DFT results

compound, case, method, remark, Φn (P pointing away from the interface) [eV], EC − EF at the interface that the polarisation points towards [eV], hole barrier Φh at the interface with negative bound polarization charge [eV], hole injection barrier at the electrode to which the polarization points [eV]
"tetragonal-phase (P4mm) BaTiO3 (001) capacitor with a SrO-ended SrRuO3(001) lower electrode and an Ir(001) upper electrode, shorted", "17 cation planes thick, ending in TiO2, cubic perovskite SrRuO3 and fcc Ir strained to fit the film, abrupt single-domain model, polarized away from the top interface", HSE06 band edges on the r²SCAN+rVV10 line-up, "this method missed its lab check; sensitive to spin; a band edge is near the Fermi level in r2SCAN+rVV10, so carriers may spill into the film", 0.83, 0.56, 2.50, 2.77